Calculated properties

- sodium gadolinium palladium sulfide NaGdPd14S16 (space group C2), (110) surface plane: r²SCAN E_surf 0.78 J/m2
- zirconium platinum silicide ZrPtSi (space group Pnma): r²SCAN bulk modulus B_0 196 GPa
- gallium molybdenum oxide Ga2Mo3O12 (space group R-3): r²SCAN+U formation energy per atom -1.98 eV/atom
- potassium scandium hydride K3Sc2H9 (space group P63/m): r²SCAN atomic volume 23.2 Å3/atom
- scandium vanadium carbide Sc3V7C8 (space group I4/m), (110) surface plane: GGA-PBEsol E_surf 2.29 J/m2
- (C16H17ONSe)(C16H17O2N) (space group P1): r²SCAN+D4 formation energy per atom -0.09 eV/atom
- Cr4Si2O9F2 (space group P321), (0001) surface plane: r²SCAN+U+rVV10 E_surf 0.15 J/m2
- CaAlB3O7 (space group Cmme), (201) surface plane: r²SCAN E_surf 1.05 J/m2
- calcium oxide CaO, (100) surface plane, against: Si: HSE06, as a correction to r²SCAN+rVV10 ionization energy I from DFT-HSE06 4.98 eV, depth of the HSE06 conduction band minimum below the vacuum level -0.33 eV [experiment: CaO (Fm-3m): electron affinity = 0.8 eV (approximate)]
- Ba2Pd3Ag14 (space group R-3m), (01-11) surface: r²SCAN E_surf 0.93 J/m2
- Zr3SiS4 (space group R-3m): r²SCAN magnetization M 0.00 Bohr magnetons per atom
- thallium bismuth tin oxide Tl2Bi2SnO6 (space group P-3): r²SCAN+rVV10 magnetization M 0.00 Bohr magnetons per atom
- magnesium palladium selenide MgPdSe2 (space group P42/mmc), (101) surface plane: r²SCAN E_surf 0.44 J/m2
- Ga2AlGe3As3O18 (space group P312): r²SCAN+rVV10 effective mass of electrons 0.29 m_0
- Li7Zr4N7 (space group P3m1): HSE computed minimum direct energy gap 1.46 eV, computed electronic band gap E_g with SOC included 1.18 eV
- AgAl2Br8 (space group C2/m): r²SCAN+rVV10 density 3.84 g cm⁻³, ΔE vs. competing phases 11 meV/atom, cohesive energy per atom 3.03 eV/atom
- Mg5Ag9 (space group P4/mmm): r²SCAN formation energy per atom -0.15 eV/atom
- KAl2O2N (space group Amm2): r²SCAN+rVV10 density 3.11 g cm⁻³, ΔE vs. competing phases 147 meV/atom, cohesive energy per atom 5.46 eV/atom
- Pd4HgSb12 (space group Im-3), (310) surface: r²SCAN+rVV10 E_surf 0.73 J/m2
- barium scandium oxide Ba3Sc4O9 (space group R-3): HSE computed electronic band gap 5.19 eV
- scandium tantalum carbide Sc4Ta2C5 (space group P-3m1), O at infinite dilution: r²SCAN E_sol(O_C) -8.66 eV, solution energy of O on the C site at saturation -1.81 eV, misfit volume of substitutional oxygen on the carbon sublattice -2.9 Å3
- ordered Ga0.5Al0.5Sb (space group P-4m2): an optimally tuned hybrid (PBE-based) tuned short-range exact-exchange mixing parameter 27.2 %, spread of the WF selected for tuning 3.92 Å²
- sodium calcium tantalum oxide NaCa3TaO6 (space group R-3c): HSE computed electronic band gap 5.62 eV
- Cu2SiS3 (space group Cmc21): r²SCAN magnetization M 0.00 Bohr magnetons per atom